DFT (r2SCAN) gives a Si dangling bond (backed by three Si, a centre of the Pb family) with added O near the interface of SiO2 on Si0.75Ge0.25(110) with the in-plane lattice parameter of the Si0.75Ge0.25 fixed to that of Si (0.8 Å into the Si0.75Ge0.25 from interface 2) (remark: one site in one model; one charge is only metastable; a lower structure may be missing; the passivant also bonds to other atoms; the defect moves or rebonds away from this site; a nearby site is lower; a lower state of another sort isn't counted; the same calculation in HSE06 missed its lab check) a transition level above valence band of Si0.75Ge0.25 (0/-1) of 1.14 eV.